Computed values

[PBEsol] single Ag adatom on Ag(111) with the in-plane lattice compressed by 1.5% in both directions (remark: not checked against measurements): hopping diffusion barrier in the easiest direction = 0.060 eV
[r2SCAN+rVV10] interstitial H inside the layer in free-standing monolayer 2H-WSe2 (remark: such values missed their lab check): transition level above valence band (+1/0) = 1.10 eV, transition level below conduction band (+1/0) = 0.60 eV, transition level relative to the vacuum level (+1/0) = -4.24 eV, transition level above valence band (0/-1) = 1.91 eV, transition level below conduction band (0/-1) = -0.21 eV, transition level relative to the vacuum level (0/-1) = -3.43 eV
[rev-vdW-DF2] the reaction H2O* + F* → HF* + OH* on Rh(211) (remark: the saddle is mainly another motion than the bond's breaking): O-H distance in the transition state (breaking bond) = 1.05 Å, H-F distance in the transition state (forming bond) = 1.40 Å, magnitude of the transition state's imaginary frequency (rigid slab) = 75 cm-1, net Bader charge on the adsorbate in the transition state = -0.59 e, zero-point correction to the forward barrier = 0.00 eV
[HSE06//r2SCAN+rVV10] H-covered InP(110) at a coverage of 12.2 H atoms/nm², starting from the clean surface, reaction 1/2 H2(g) → H(surface), 1.47 nm^2 surface supercell (remark: r2SCAN+rVV10 missed its lab check on metals; a rebuilt layer, which a real surface needn't reach): mean reaction energy (from zero up to this coverage) = -0.04 eV, mean reaction energy (from 10.9 per nm² up to this coverage) = 0.26 eV
[r2SCAN+rVV10] Si(100)-p(2×2) + 6.8 F/nm², adsorbed on the bare buckled-dimer surface, 1.18 nm^2 surface supercell: mean Bader charge before the modification (surface Si bonded to 1 F of the added atoms) = -0.01 e, mean Bader charge after the modification (surface Si bonded to 1 F of the added atoms) = 0.89 e, mean length of the intact back bonds to Si before the modification (surface Si bonded to 1 F of the added atoms) = 2.352 Å, mean length of the intact back bonds to Si after the modification (surface Si bonded to 1 F of the added atoms) = 2.377 Å
[a mean-field microkinetic model on r2SCAN+rVV10//rev-vdW-DF2 (worse than guessing on published processes)] thermal ALD of Ir on Ir(111) from Ir(EtCp)(cod), then chd, doses: 10 Pa for 2 s then 100 Pa for 10 s, with 5 s purges, chd: 1,3-cyclohexadiene, cod: 1,5-cyclooctadiene (remark: this model missed its lab check; the model has no sink for the precursor's carbon, so any that stays limits growth; no growth of Ir; that may be false, as this functional puts deposition too far uphill): net Ir growth per cycle (100 °C) = 0.00 atoms/nm²
[LDA] O-deficient, La-doped monoclinic ZrO₂ (P21/c), 18.8% of cation sites holding La and 4.69% of O sites empty for charge neutrality, zero external stress, random alloy modelled by one Zr₂₆La₆O₆₁ SQS (remark: not checked against measurements): mean optical permittivity = 5.12
[HSE06 ΔSCF on r2SCAN+rVV10 geometries] bare h-La₂O₃(0001), surface O atom (bonded to 4 La; 0.7 Å below the adsorbate-free surface's top heavy atom) beside reacted MeOH (split into CH3O (on La) and H (on La and O)), adsorbed at an areal density of 0.83/nm² (remark: its lab check passed, but had no case like this; other products may be lower; a little less sure, as it converged slowly): core-level O 1s binding energy (from the vacuum level of the adsorbate-free surface, calibrated to one measured line) = 533.07 eV
[optB88-vdW//rev-vdW-DF2] the reaction Mo(C6H6)(CO)3* + O* → Mo(C6H6)(CO)2* + CO2* on Mo(110) (remark: this method puts whole depositions too far uphill): reaction energy (each species adsorbed separately) = 1.26 eV
[r2SCAN+rVV10//rev-vdW-DF2] HCl* + * → Cl* + H* on N/Ti-terminated TiN(100), with * a surface site (remark: the same calculation in rev-vdW-DF2 missed its lab check; no saddle, as the path falls straight to the products; a reactant or product has no intact minimum): energy of the proposed path's top relative to the gas-phase reactant = -0.34 eV
[DD-PBE0] H_i defect in amorphous In-Ga-Zn oxide, cation ratio In:Ga:Zn = 2:1:2, S4 (161-atom structural model) (remark: a learned potential made the glass; not checked against measurements; corrected for the glass's own relaxation): transition level below conduction band (+1/-1, between each charge's most stable site, counting only the hydride at -1) = -0.81 eV, transition level below conduction band (+1/-1, between each charge's most stable site) = -0.42 eV
[r2SCAN-D4//ωB97X-D3(BJ)] the reactant complex of the gas-phase ligand exchange Rh(CH2CHCH2)3 + Al(CH3)3 → Rh(CH2CHCH2)2(CH3) + Al(CH2CHCH2)(CH3)2, singlet (remark: not checked against measurements): enthalpy at 298 K relative to the separated reactants = -28.7 kJ/mol
[r2SCAN ΔSCF on r2SCAN+rVV10 geometries] CH₃-functionalized a-SiO₂ with 4.1 Si-CH₃ sites per nm², Cl atom (in Cl3Si; bonded to Si; one of 3 alike) of reacted SiCl4 (split into Cl3Si (on O) and Cl (on Si)), adsorbed at an areal density of 0.69/nm² (remark: not checked against measurements; one small patch, and a learned potential made the glass; other products may be lower): core-level Cl 2p3/2 binding-energy shift (relative to Cl bonded to Si in gaseous SiCl4) = -1.36 eV, initial-state part of the Cl 2p3/2 shift (relative to Cl bonded to Si in gaseous SiCl4) = -0.52 eV, final-state (screening) part of the Cl 2p3/2 shift (relative to Cl bonded to Si in gaseous SiCl4) = -0.84 eV
[r2SCAN] P at the coincidence-site interface joining Mo(110) to TiN(001), energetically preferred site, 0.84 nm² of interface per solute atom, 12:10 surface cells matched at 26.2°, mismatch strain of -1.9% and -4.1% taken up by TiN (remark: an idealized interface, with no sites tried inside the TiN): shortest P-Mo distance from the solute = 2.39 Å, shortest P-Ti distance from the solute = 2.52 Å, Bader charge of the P solute = -1.39 e, Voronoi volume of the P solute = 12.2 Å³
[HSE06 + Boltzmann transport with a constant mean free path] tetragonal Pt₂CdZn (space group P4/mmm), relaxed using the r2SCAN functional (remark: not checked against measurements): transverse orbital magnetoresistance Δρ/ρ (averaged over three axes, with field times mean free path at 100 T nm) = 0.64 %, transverse orbital magnetoresistance Δρ/ρ (averaged over three axes, with field times mean free path at 1000 T nm) = 20 %, longitudinal orbital magnetoresistance Δρ/ρ (averaged over three axes, with field times mean free path at 100 T nm) = 0.12 %, longitudinal orbital magnetoresistance Δρ/ρ (averaged over three axes, with field times mean free path at 1000 T nm) = 2.1 %
[PBEsol] zinc-blende AlAs (space group F-43m), Ta on Al's site, neutral, 2 unpaired electrons: distance from Ta to As (the 4 nearest As) = 2.51 Å, stretching force constant between Ta and As (the 4 nearest As) = 9.1 eV/Å²
[PBEsol ΔSCF on r2SCAN+rVV10 geometries] clean Co(0001) surface, N atom (in C6H18N3Si; bonded to 2 C and Si) of reacted SiH(NMe2)3 (split into C6H18N3Si (on Co) and H (on Co)), adsorbed at an areal density of 1.19/nm² (remark: its lab check passed, but had no case like this; other products may be lower; the hole is probably overscreened in this small cell): core-level N 1s binding energy (from the Fermi level, calibrated to one measured line) = 398.55 eV
[transition-state theory on CCSD(T)//PBE0-D3(BJ)] the gas-phase reaction GaH2(OtBu) → GaH2(OH) + Me2C=CH2 (remark: not checked against measurements): log10 of the high-pressure rate constant in s⁻¹ (200 °C) = -14.2, log10 of the high-pressure rate constant in s⁻¹ (300 °C) = -9.3, log10 of the high-pressure rate constant in s⁻¹ (400 °C) = -5.8
[rev-vdW-DF2] reaction Ta(NH)* → TaN* + H* on N-terminated ε-TaN(10-11) (remark: this method missed its lab check): activation barrier from the adsorbed reactant = 0.90 eV
[DD-r2SCAN + one-dimensional multiphonon theory with HSE06 coupling] monoclinic HfZrO₄ (space group Pc), Y(Hf), μ_tot(q = 0) = 1 μB, μ_tot(q = -1) = 0 μB (remark: the same atoms are lower as another defect; the host also self-traps holes; from an extrapolated curve; near or past the s-wave limit, so it only shows fast capture; such values missed their lab check badly, and real capture can be far faster): direct multiphonon capture cross-section at 300 K (hole capture at charge -1) = 5.2e-13 cm²
[HSE06 on r2SCAN+rVV10 geometries] polar orthorhombic Hf₀.₅Zr₀.₅O₂ with Ce substituting for 6.25% of the cations, ε = -2% (biaxial), (001) film, Hf₁₅Zr₁₅Ce₂O₆₄ SQS supercell, uniform P reversal along the tetragonal-mediated path (remark: not checked against measurements): switching barrier = 47.6 meV per formula unit
[r2SCAN on r2SCAN+rVV10 geometries] vacancy of oxygen at the 180-degree domain wall on (100) in polar orthorhombic (Pca21) ZrO₂, with the tetragonal pattern reversed and the polar layers in register, charge +2, defect at (0.25, 0.75, 0.25) of the non-polar parent's cell, 3-fold O site, one defect per 51 Å² of wall (remark: not checked against measurements; uncorrected for its images' field, which can attract the wall): size of its energy difference between the two domains = 0.000 eV
[r2SCAN+rVV10] (0001)-oriented wurtzite-type GaN between Hf(0001) electrodes at zero bias, 8 cation planes thick, hcp Hf strained to fit the film, single domain (remark: not checked against measurements): lower principal strain of the electrode to fit the film (positive if tensile) = -0.1 %, higher principal strain of the electrode to fit the film (positive if tensile) = -0.1 %
[CCSD(T)//ωB97X-D3(BJ)] gaseous VS2, name: vanadium disulfide (remark: not checked against measurements; spin-contaminated): vertical ionization energy = 8.89 eV, vertical electron affinity = 2.17 eV, adiabatic electron affinity = 2.44 eV